[HSE06] Hf3NbC4 [P4/mmm], on the lattice of Hf3ZrC4: computed band gap = 0.00 eV
[HSE06] Sr6Bi3IBr2 [C2/m], (001) plane strained biaxially by +1.5%: computed band gap = 1.34 eV
[HISS] Cu5Si [P-62m]: computed band gap = 0.00 eV
[HSE06] SiO2 [P21/c], (001) plane strained biaxially by -0.8%: computed band gap = 7.59 eV; vs expt.: unstrained SiO2 (phase not stated): band gap 9.0 eV (300 K)